Calculated properties

Formula  Symmetry  Method  Remark  Mixing enthalpy with respect to Fm-3m Mg<sub>2</sub>Si and Fm-3m Cd<sub>2</sub>Si [meV atom⁻¹]
Mg<sub>7</sub>CdSi<sub>4</sub>  P-43m  HSE  doubtful: it includes the strain energy of another functional's geometry  -6.532